Calculated properties

We ran rev-vdW-DF2 on NH2NH adsorbed on the Ir(111) surface with 1.9 preadsorbed EtCp ligands per nm² (1.61 nm² cell) (remark: this method missed its lab check on clean surfaces) and found that its formation energy (against NH3(g) and H2(g)) is 0.86 eV.
We ran DFT (r2SCAN) on interstitial O next to interstitial O in bixbyite In2O3 (Ia-3) (charge -2, C1 symmetry, local vibrational mode: the 4th highest of 5, mostly of atoms other than the defect's O and O) and found that its share of the mode's kinetic energy (on an O 2.54 Å from the defect's O) is 0.27, its share of the mode's kinetic energy (on an O 2.55 Å from the defect's O, the higher in share of 2 such) is 0.27, its share of the mode's kinetic energy (on an O 2.55 Å from the defect's O, the lower in share of 2 such) is 0.15, its share of the mode's kinetic energy (on a nearby O) is 0.05 and its share of the mode's kinetic energy (on the defect's O nearest to In) is 0.03.
We ran DFT-PBEsol on Ag_4/β-Si3N4(10-10), NH2 density 4.5 nm⁻², NH density 4.5 nm⁻² (unreacted with the surface) (remark: the same calculation in r2SCAN+rVV10 missed its lab check) and found that its energy of the heaped or upright form less the flat-lying form is 0.30 eV.
We ran r2SCAN+rVV10 on diamond(111), with one H on each top C atom, after replacing 4.6 H per nm² by F (0.88 nm² cell) (remark: from a provisional projection) and found that its mean ICOHP of the intact back bonds to C before the modification (surface C bonded to 1 F of the added atoms) is -10.78 eV and its mean ICOHP of the intact back bonds to C after the modification (surface C bonded to 1 F of the added atoms) is -10.99 eV.
When the reaction NH* + O* → OH* + N* on Al/Cu-terminated η2-CuAl(001) (axes b < c < a) is calculated with harmonic transition-state theory on optB88-vdW//rev-vdW-DF2 (remark: the same calculation in rev-vdW-DF2 missed its lab check on barriers), the log10 of the forward rate constant in s⁻¹ (200 °C, per site at unit coverages) is -3.0, the log10 of the forward rate constant in s⁻¹ (300 °C, per site at unit coverages) is -0.3, the log10 of the forward rate constant in s⁻¹ (400 °C, per site at unit coverages) is 1.6 and the log10 of the backward rate constant in s⁻¹ (300 °C, per site at unit coverages) is 5.9.
When the gas-phase dissociation Co(CO)2(NO)(thf)⁻ (in loosely held pieces) → Co(CO)2(thf)⁻ (as loosely held pieces) + NO (thf: tetrahydrofuran) is calculated with ωB97M-V//ωB97X-D3(BJ) (remark: not checked against measurements; spin-contaminated; a ground state's spin is unsure), the dissociation energy at 0 K is 2.59 eV.
When the reaction Rh(EtCp)(chd)* → Rh(chd)* + (EtCp)* on Rh(111) precovered with 10.2 H per nm² (1.57 nm² cell, chd: 1,3-cyclohexadiene) is calculated with r2SCAN+rVV10//rev-vdW-DF2 (remark: the same calculation in rev-vdW-DF2 missed its lab check on clean surfaces' barriers; DFT didn't follow the whole path; the saddle is mainly another motion than the bond's breaking; the slab's lower magnetic state isn't used), the activation barrier from the adsorbed reactant is 0.42 eV.
When substitutional zinc on an ruthenium site in a-Ru72B28 (mean over sites) is calculated with DFT (r2SCAN) (remark: not checked against measurements; a learned potential made the glass; some hops differ from the host atom's; sites were chosen for an easy hop of the host's atom), the binding energy to a neighbouring Ru vacancy (positive if they attract) is 0.22 eV.
We ran DD-PBE0 on HSE06 geometries on Mo on Ga's site in β-Ga2O3 (C2/m) (charge 0, spin 3/2, on the Ga site with 6 O at a mean 2.00 Å, about Cs symmetry, nucleus: Ga with 4 O at 1.82 to 1.86 Å, 3.37 Å from the atom with the most spin, mean of 2 alike) (remark: the isotropic part lacks core polarization) and found that its isotropic ⁶⁹Ga hyperfine coupling a is 20.6 MHz and its axial ⁶⁹Ga hyperfine coupling b (A∥ = a + 2b) is 0.90 MHz.
When a germanium dopant on a lanthanum site in hexagonal La2O3 (P-3m1, no. 164) (net spin 1 μB at charge 0 and 0 μB at charge -1, in a metastable form at charge 0) is calculated with DFT (r2SCAN) (remark: one charge is never the lowest (negative U); such barriers missed their lab check, and real ones can be far lower), the classical capture barrier from the configuration-coordinate curves (electron capture at charge 0) is 0.37 eV and the Marcus capture barrier (electron capture at charge 0) is 0.39 eV.
We ran LAK on r2SCAN geometries on an O atom (bonded to 2 In and 1 Ga; 3.02 Å from the defect) at interstitial H (charge -1; as a hydroxyl; nearest metals Zn at 2.4 Å, Zn at 2.4 Å, Ga at 2.8 Å, In at 2.9 Å and Ga at 3.0 Å) in amorphous In-Ga-Zn oxide (In:Ga:Zn = 2:1:1) (remark: such values missed their lab check; a learned potential made the glass; it may ionize in a larger cell; metals trap two of the electrons, and in HSE06 such forms are almost never as stable as charge +1) and found that its quadrupole coupling C_Q of ¹⁷O is 4.96 MHz.
We ran HSE06 ΔSCF on r2SCAN+rVV10 geometries on a surface Al atom (bonded to 3 N; 1.8 Å below the adsorbate-free surface's top heavy atom; one of 2 alike) beside intact adsorbed aniline on AlN(0001), with three F for every four top Al atoms (coverage 1.00 per nm²) (remark: its lab check passed, but had no case like this; the slab has an unscreened polarization field; the slab's own field lowers the top's lines by roughly 0.55 eV against the substrate's; a bond of the surface opens) and found that its core-level Al 2p3/2 binding-energy shift (relative to the substrate's own line) is 0.60 eV.
We ran hybrid DFT (HSE06) on a carbon interstitial in rock-salt PbS (remark: a lower state may be missing; a charge may not be stable; this method missed its lab check on levels) and found that its zero phonon line (electron capture at charge +4) is 0.52 eV, its relaxation energy (electron capture at charge +4) is 0.46 eV, its mean phonon energy (electron capture at charge +4) is 32 meV, its lower bound on the Huang Rhys factor (electron capture at charge +4) is 14.2 and its classical barrier to nonradiative capture (electron capture at charge +4) is 0.00 eV.
We ran PBEsol ΔSCF on r2SCAN+rVV10 geometries on a surface O atom (bonded to O and 2 Hf; level with the adsorbate-free surface's top heavy atom; one of 2 alike) beside reacted F2 (split into 2 × F (on Hf)) on bare, unpassivated (001) surface of the monoclinic polymorph of HfO2 (coverage 0.95 per nm²) (remark: its lab check passed, but had no case like this; the surface is metastable, as it has a lower form; other products may be lower; less sure, as electrons probably drifted into a level that the hole pulls down) and found that its core-level O 1s binding energy (from the vacuum level of the adsorbate-free surface, calibrated to one measured line) is 537.88 eV and its core-level O 1s binding-energy shift (relative to the substrate's own line) is 1.70 eV.
We ran DFT (r2SCAN) on a regular Hf-O bond near the interface of HfO2 on Ge(001) (1.8 Å into the amorphous HfO2 from interface 1, the upper (001) face of Ge against HfO2, total charge 0, reaction: among the atoms of Hf-O + H2O, a step that breaks Ge-Ge, O-Hf, O-Hf, Hf-O and O-H and forms Ge-O, Hf-O, Hf-O and O-H) (remark: one path at one site in one model; an end point may not be fully relaxed; the path dips below its start; not checked against measurements) and found that its energy of the initial state relative to the neutral site alone and H2O in the gas is -0.67 eV.
We ran r2SCAN+rVV10 on a vacuum-separated Hf0.5Zr0.5O2 (001) slab containing 6 cation layers and constructed from the monoclinic structure (space group P21/c) (Hf and Zr in alternate planes, 2×1 cell, bare, doped with 2 Lu for Hf and 1 O vacancy per 53 Å² cell, dopants in the outermost cation layer at the face with the lower vacuum level before doping) (remark: this method missed its lab check) and found that its segregation energy from the film's middle (negative if favorable) is -0.582 eV per Lu.